DFT results

Q: What does r²SCAN give for alpha-niobium subcarbide (space group Pnma, orthorhombic)?
A: The r2SCAN-calculated adhesion work W_adh at the interface with GaN(10−10) is 3.33 J m⁻².